First-principles data

CaZrRhAl (space group F-43m) by PET-OMat-S (machine-learned potential) => VRH shear modulus G 36.67 GPa, Young's modulus (Voigt–Reuss–Hill average) 97.77 GPa, elastic stiffness c11 141.0 GPa, elastic stiffness c12 76.05 GPa, elastic stiffness c44 39.75 GPa, isotropic Poisson ratio (VRH) 0.333
Bi2Sb2S3 (space group R-3m) by r2SCAN+D3(BJ) => VRH shear modulus G 20.75 GPa, Young's modulus (Voigt–Reuss–Hill average) 52.08 GPa, elastic stiffness c11 94.39 GPa, elastic stiffness c12 29.70 GPa, elastic stiffness c13 25.40 GPa, elastic stiffness c33 29.16 GPa
IrNiCu (space group P3m1) by MACE-MPA-0 (machine-learned potential) => VRH shear modulus G 96.26 GPa, Young's modulus (Voigt–Reuss–Hill average) 252.3 GPa, elastic stiffness c11 399.7 GPa, elastic stiffness c12 182.1 GPa, elastic stiffness c13 118.5 GPa, elastic stiffness c33 368.7 GPa
Ca5As8 (space group C2/m) by PET-OMAD-S+D3(BJ) (machine-learned potential) => VRH shear modulus G 35.60 GPa, Young's modulus (Voigt–Reuss–Hill average) 87.54 GPa, largest normal-mode wavenumber at the simulation cell's Brillouin-zone center 273.3 cm^-1, isotropic Poisson ratio (VRH) 0.230, isotropic aggregate V_P 4.820 km/s, transverse elastic wave velocity in the polycrystal 2.856 km/s
Be2Zn2S3Se (space group Pm) by PET-OMat-S (machine-learned potential) => VRH shear modulus G 41.61 GPa, Young's modulus (Voigt–Reuss–Hill average) 105.0 GPa, isotropic Poisson ratio (VRH) 0.262, isotropic aggregate V_P 5.867 km/s, transverse elastic wave velocity in the polycrystal 3.333 km/s, Debye temperature (elastic) 421.3 K
NiCuZnAl (space group P4mm) by PET-OMat-S (machine-learned potential) => VRH shear modulus G 48.15 GPa, Young's modulus (Voigt–Reuss–Hill average) 128.7 GPa, elastic stiffness c11 155.4 GPa, elastic stiffness c12 122.8 GPa, elastic stiffness c13 119.8 GPa, elastic stiffness c33 146.4 GPa
TlCaRhI6 (space group P312) by PET-MAD-S 1.6 (machine-learned potential) => VRH shear modulus G 4.90 GPa, Young's modulus (Voigt–Reuss–Hill average) 13.08 GPa, elastic stiffness c11 25.68 GPa, elastic stiffness c12 15.43 GPa, elastic stiffness c13 9.53 GPa, elastic stiffness c33 12.24 GPa
GaNbO4 (space group F-43m) by SevenNet-0 (machine-learned potential) => VRH shear modulus G 15.21 GPa, Young's modulus (Voigt–Reuss–Hill average) 42.96 GPa, elastic stiffness c11 93.84 GPa, elastic stiffness c12 75.13 GPa, elastic stiffness c44 21.07 GPa, isotropic Poisson ratio (VRH) 0.412
YIrRh2C (space group P4/mmm) by PBEsol => VRH shear modulus G 86.38 GPa, Young's modulus (Voigt–Reuss–Hill average) 230.5 GPa, elastic stiffness c11 321.6 GPa, elastic stiffness c12 182.0 GPa, elastic stiffness c13 164.5 GPa, elastic stiffness c33 428.7 GPa
Hg3Se2Te (space group Imm2) by PBEsol => VRH shear modulus G 14.14 GPa, Young's modulus (Voigt–Reuss–Hill average) 38.61 GPa, isotropic Poisson ratio (VRH) 0.366, isotropic aggregate V_P 2.886 km/s, transverse elastic wave velocity in the polycrystal 1.328 km/s, Debye temperature (elastic) 142.4 K
NaCdP (space group P4/nmm) by PBEsol => VRH shear modulus G 20.69 GPa, Young's modulus (Voigt–Reuss–Hill average) 53.29 GPa, elastic stiffness c11 90.20 GPa, elastic stiffness c12 14.14 GPa, elastic stiffness c13 23.69 GPa
Ba3MgTe4 (space group Pm-3m) by PBEsol => VRH shear modulus G 17.35 GPa, Young's modulus (Voigt–Reuss–Hill average) 44.43 GPa, largest normal-mode wavenumber at the simulation cell's Brillouin-zone center 124.7 cm^-1, isotropic Poisson ratio (VRH) 0.281, isotropic aggregate V_P 3.360 km/s, transverse elastic wave velocity in the polycrystal 1.856 km/s